First-principles data

| formula | symmetry | case | theory | defect formation energy [eV] |
|---|---|---|---|---|
| GeSi₂ | Cm | neutral native Ge interstitial, 36-atom simulation cell, Ge-rich chemical potentials | MACE-MPA-0 (machine-learned potential) | 2.59 |